DFT results

scalar-relativistic Hartree-Fock gives the isolated neutral Nb–Re diatomic system (lowest electronic state found, relative to the separated-atom limit) (remark: not checked against measurements) a pair potential V(r) at r = 0.35 Å of 10322.8 eV, a pair potential V(r) at r = 0.4 Å of 7084.8 eV, a pair potential V(r) at r = 0.45 Å of 4961.8 eV, a pair potential V(r) at r = 0.5 Å of 3495.1 eV, a pair potential V(r) at r = 0.6 Å of 1853.7 eV and a pair potential V(r) at r = 0.7 Å of 1062.2 eV.